Computed values

| Crystal | Case | Theory | Remark | Shortest Mo-Rh distance from the solute [Å] | Bader charge of the Mo solute [e] | Hirshfeld magnetic moment of the Mo solute [μB] | Voronoi volume of the Mo solute [Å³] |
|---|---|---|---|---|---|---|---|
| molybdenum at the coincidence interface of rhodium (111) with silicon-terminated 3C-SiC(111) | optimal segregation site, A = 0.75 nm² per solute, coincidence lattice of 4:3 surface meshes, azimuthal rotation 30°, SiC strained by 0.7% and 0.7% | r2SCAN meta-GGA | an idealized interface, with no sites tried inside the SiC | 2.63 | 1.08 | 0.00 | 13.5 |